{"formula": "Al4 Ti1 W1", "sg": "Amm2", "xc": "DFT-r2SCAN", "DOS within ~0.2 eV of EF [states/eV per atom]": 0.570}
{"formula": "S2 Se8 Sn3 V2", "sg": "P3m1", "xc": "PBE+D3(BJ)", "density [g cm⁻³]": 5.688, "average nearest-neighbor distance ⟨dNN⟩ [Å]": 2.599, "lattice parameter along the a axis [Å]": 3.659, "cell parameter along the c axis [Å]": 29.05, "average distance from the Sn site to its 6 nearest neighbors [Å]": 2.664}
{"formula": "C1 Sn1 Ti2", "sg": "P6_3/mmc", "case": "on the lattice of Hf2CSn", "xc": "DFT-PBE", "average nearest-neighbor distance ⟨dNN⟩ [Å]": 2.456, "average distance from the Ti site to its 3 nearest neighbors [Å]": 2.212}
{"formula": "In2 N5 Sc2 Y1", "sg": "Immm", "case": "-2% biaxial strain in the (100) plane", "xc": "DFT-PBEsol", "lattice parameter along the a axis [Å]": 3.325, "unit cell dimension b [Å]": 4.581, "cell parameter along the c axis [Å]": 15.83, "density [g cm⁻³]": 6.593, "average nearest-neighbor distance ⟨dNN⟩ [Å]": 2.263, "d_min(N–first shell) [Å]": 2.233}
{"formula": "Cr4 F2 O9 Sn2", "sg": "C2/m", "xc": "DFT-r2SCAN", "magnetic moment per atom [μB/atom]": 0.47}
{"formula": "Hf1 O4 Si1", "sg": "F-43m", "case": "on the lattice of GeSiO4", "xc": "DFT-PBE", "remark": "doubtful", "orientationally averaged effective hole mass (harmonic average) [mₑ]": 1.986}
{"formula": "Al1 B1 N2", "sg": "Pmc2_1", "xc": "DFT-r2SCAN", "effective mass of electrons [mₑ]": 0.67}
{"formula": "SnGeSi6", "sg": "R3m", "xc": "PW91", "volume [Å³ per atom]": 22.6}